orthorhombic Ga3AlN4 [Pmn2_1], temperature: 300 by Boltzmann equation in r²SCAN -> Tr(κL)/3 (r2SCAN, T = 300 K) 131.5 W/(m·K), lattice thermal conductivity along the least conductive direction at 300 K (BTE, r2SCAN) 129.15 W/(m·K), ratio of maximum to minimum directional lattice thermal conductivity at 300 K from the Boltzmann transport equation with the r2SCAN functional 1.05, ⟨Γ/ω⟩ (phonon BTE, r2SCAN, 300 K) 0.34 %, ratio of coherence conductivity κc to total lattice thermal conductivity κL at 300 K (BTE with the r2SCAN functional) 0.15 %
K2VS2F [P2/m], temperature: 300 by Boltzmann equation in r²SCAN (remark: without scattering by spins) -> Tr(κL)/3 (r2SCAN, T = 300 K) 0.787 W/(m·K), lattice thermal conductivity along the least conductive direction at 300 K (BTE, r2SCAN) 0.37 W/(m·K), ratio of maximum to minimum directional lattice thermal conductivity at 300 K from the Boltzmann transport equation with the r2SCAN functional 4.26
rhombohedral Y2AuSe [R-3m], temperature: 300 by Boltzmann equation in r²SCAN (remark: without scattering by electrons; metallic, and in good metals electrons carry most of the heat; the lattice part leaves out scattering by electrons, so may be too high) -> Tr(κL)/3 (r2SCAN, T = 300 K) 3.73 W/(m·K), lattice thermal conductivity along the least conductive direction at 300 K (BTE, r2SCAN) 3.49 W/(m·K), ratio of maximum to minimum directional lattice thermal conductivity at 300 K from the Boltzmann transport equation with the r2SCAN functional 1.21
cubic Ti(CO3)2 [Pa-3], temperature: 300 by Boltzmann equation in r²SCAN -> Tr(κL)/3 (r2SCAN, T = 300 K) 1.35 W/(m·K), lattice thermal conductivity along the least conductive direction at 300 K (BTE, r2SCAN) 1.35 W/(m·K), ratio of maximum to minimum directional lattice thermal conductivity at 300 K from the Boltzmann transport equation with the r2SCAN functional 1.00, ⟨Γ/ω⟩ (phonon BTE, r2SCAN, 300 K) 6.66 %, ratio of coherence conductivity κc to total lattice thermal conductivity κL at 300 K (BTE with the r2SCAN functional) 46.75 %
rhombohedral ScInTe3 [R3m], temperature: 300 by Boltzmann equation in r²SCAN+rVV10 -> Tr(κL)/3 (r2SCAN, T = 300 K) 4.13 W/(m·K), lattice thermal conductivity along the least conductive direction at 300 K (BTE, r2SCAN) 1.28 W/(m·K), ratio of maximum to minimum directional lattice thermal conductivity at 300 K from the Boltzmann transport equation with the r2SCAN functional 4.34, ratio of coherence conductivity κc to total lattice thermal conductivity κL at 300 K (BTE with the r2SCAN functional) 1.00 %
monoclinic ZnInGaO4 [P2_1/m], temperature: 300 by Boltzmann equation in r²SCAN -> Tr(κL)/3 (r2SCAN, T = 300 K) 9.8 W/(m·K), lattice thermal conductivity along the least conductive direction at 300 K (BTE, r2SCAN) 7.56 W/(m·K), ratio of maximum to minimum directional lattice thermal conductivity at 300 K from the Boltzmann transport equation with the r2SCAN functional 1.65, ⟨Γ/ω⟩ (phonon BTE, r2SCAN, 300 K) 2.52 %, ratio of coherence conductivity κc to total lattice thermal conductivity κL at 300 K (BTE with the r2SCAN functional) 4.14 %
monoclinic ZrTeSe [P2_1/m], temperature: 300 by Boltzmann equation in r²SCAN+rVV10 (remark: without scattering by electrons) -> Tr(κL)/3 (r2SCAN, T = 300 K) 5.55 W/(m·K), lattice thermal conductivity along the least conductive direction at 300 K (BTE, r2SCAN) 1.27 W/(m·K), ratio of maximum to minimum directional lattice thermal conductivity at 300 K from the Boltzmann transport equation with the r2SCAN functional 6.67
rhombohedral Ce6WO12 [R-3], temperature: 300 by Boltzmann equation in r²SCAN (remark: without scattering by electrons or spins) -> Tr(κL)/3 (r2SCAN, T = 300 K) 3.75 W/(m·K), lattice thermal conductivity along the least conductive direction at 300 K (BTE, r2SCAN) 3.46 W/(m·K), ratio of maximum to minimum directional lattice thermal conductivity at 300 K from the Boltzmann transport equation with the r2SCAN functional 1.25
rhombohedral EuGd3S4 [R-3m], temperature: 300 by Boltzmann equation in r²SCAN (remark: without scattering by electrons or spins; metallic, and in good metals electrons carry most of the heat; the lattice part leaves out scattering by electrons, so may be too high) -> Tr(κL)/3 (r2SCAN, T = 300 K) 60.34 W/(m·K), lattice thermal conductivity along the least conductive direction at 300 K (BTE, r2SCAN) 59.41 W/(m·K), ratio of maximum to minimum directional lattice thermal conductivity at 300 K from the Boltzmann transport equation with the r2SCAN functional 1.02
orthorhombic BeSiN2 [Pna21], temperature: 300 by Boltzmann equation in r²SCAN -> Tr(κL)/3 (r2SCAN, T = 300 K) 145.15 W/(m·K), lattice thermal conductivity along the least conductive direction at 300 K (BTE, r2SCAN) 140.57 W/(m·K), ratio of maximum to minimum directional lattice thermal conductivity at 300 K from the Boltzmann transport equation with the r2SCAN functional 1.05, ⟨Γ/ω⟩ (phonon BTE, r2SCAN, 300 K) 0.16 %, ratio of coherence conductivity κc to total lattice thermal conductivity κL at 300 K (BTE with the r2SCAN functional) 0.16 %
monoclinic Al2TeS2 [Cc], temperature: 300 by Boltzmann equation in r²SCAN -> Tr(κL)/3 (r2SCAN, T = 300 K) 3.65 W/(m·K), lattice thermal conductivity along the least conductive direction at 300 K (BTE, r2SCAN) 2.86 W/(m·K), ratio of maximum to minimum directional lattice thermal conductivity at 300 K from the Boltzmann transport equation with the r2SCAN functional 1.79, ⟨Γ/ω⟩ (phonon BTE, r2SCAN, 300 K) 1.06 %, ratio of coherence conductivity κc to total lattice thermal conductivity κL at 300 K (BTE with the r2SCAN functional) 2.81 %
SrTiTeO6 [P312], temperature: 300 by Boltzmann equation in r²SCAN -> Tr(κL)/3 (r2SCAN, T = 300 K) 6.17 W/(m·K), lattice thermal conductivity along the least conductive direction at 300 K (BTE, r2SCAN) 4.18 W/(m·K), ratio of maximum to minimum directional lattice thermal conductivity at 300 K from the Boltzmann transport equation with the r2SCAN functional 1.71, ⟨Γ/ω⟩ (phonon BTE, r2SCAN, 300 K) 1.70 %, ratio of coherence conductivity κc to total lattice thermal conductivity κL at 300 K (BTE with the r2SCAN functional) 3.00 %